Ti5Si3 (P63/mcm), Ar trapped at a vacancy of Ti, the lowest of the inequivalent Ti sites, Ar next to 5 Ti and 3 Si / r2SCAN / smallest ħω of the three localized Ar modes in a rigid host lattice 10 meV / ħω_2 of Ar in the frozen host (ω<sub>1</sub> ≤ ω<sub>2</sub> ≤ ω<sub>3</sub>) 28 meV / vibrational quantum hν of Ar in a rigid host (stiffest of three modes) 30 meV